Simulation summary

Task: estimate the TM result for a (11-20) slab of RbNaTlBi (R3m, No. 160) (10.6 Å film).
Answer: ionization energy 2.97 eV

Q: What does EAM (force field) give for a (001) slab of PdAg2 (I4/mmm, No. 139) (5.9 Å film)?
A: The surface energy is 0.88 J/m2.

Q: What does HISS+SOC give for a freestanding sheet of ordered Hf0.5Zr0.25Ti0.25Se2 (P2/m, No. 10) (1 layer)?
A: The calculated band gap is 1.01 eV.

Q: What does N12 give for Ta2Co3Ni3Al4 (I4/mmm, No. 139)?
A: The volume is 12.2 Å³/atom.

Task: estimate the hybrid DFT (HSE06) result for a (10-11) slab of ScCo6Ge6 (P6/mmm, No. 191) (11.3 Å film) (remark: doubtful: it includes the strain energy of another functional's geometry).
Answer: surface energy 1.90 J/m2

Q: What does hybrid DFT (HSE06) give for a (11-20) slab of TlCrOsO6 (P312, No. 149) (10.2 Å film)?
A: The calculated band gap is 0.51 eV.

Task: estimate the DFT-PBEsol result for Ta10CoIr (C2/m, No. 12) (remark: doubtful: it relaxed to a cell whose proportions differ from the given one's by over 8%).
Answer: energy of formation -0.14 eV/atom

Task: estimate the PET-OMAD-S (machine-learned potential) result for CaMgIn (P-62m, No. 189) (remark: without LO-TO splitting).
Answer: top optical phonon 212 cm-1

Task: estimate the MACE-MPA-0 (machine-learned potential) result for ordered PbS0.5Se0.25Te0.25 (R-3m, No. 166).
Answer: shear modulus (Hill average) 22.00 GPa, Young's modulus (Hill average) 56.55 GPa, elastic constant C11 71.47 GPa, elastic constant C12 25.55 GPa, elastic constant C13 34.54 GPa and elastic constant C33 63.08 GPa

Q: What does DFT-PBEsol give for Ti4MnIr (P4/mmm, No. 123)?
A: The net moment is 0.03 μB/atom.

Q: What does PET-OMat-S (machine-learned potential) give for a neutral molybdenum-on-tungsten antisite defect (Mo_W) (next to 6 Te) in ordered W0.75Mo0.25S1.5Te0.5 (P-6m2, No. 187) (36-atom cell, from the pure elements) (remark: doubtful: it includes the strain energy of another functional's geometry)?
A: The defect formation energy is -0.63 eV.

Q: What does DFT (r2SCAN) give for a substitutional tin impurity at the manganese site (Sn_Mn) in AlB2-type manganese diboride (1 in 8)?
A: The density of states within about 0.4 eV of the Fermi level is 0.242 states/eV per atom, the spin polarisation near the Fermi level is -16.86 %, the net spin moment of the cell is 2.16 μB and the largest spin moment on one atom is 3.619 μB.

Task: estimate the LAK result for a (110) slab of HfO2 (hafnia) (C2/m, No. 12) (8.9 Å film).
Answer: calculated band gap 5.07 eV
Measurements on bulk HfO2 (monoclinic, P21/c) find a band gap of 5.7 eV.

Task: estimate the DFT-PBEsol result for the (11-20) surface of Ga3AlPSb3 (P3m1) (8.4 Å film).
Answer: calculated band gap 0.92 eV

Q: What does TASK give for a neutral vacancy on the arsenic sublattice (V_As) (8-fold site) in RbBe4As3 (P4/mmm, No. 123) (64-atom cell)?
A: The net spin moment of the cell is 1.007 μB and the largest spin moment on one atom is 0.037 μB.

Task: estimate the HSE06+D3 result for a freestanding sheet of Hf3S4Se2 (P31m, No. 157) (4 layers).
Answer: calculated band gap 1.61 eV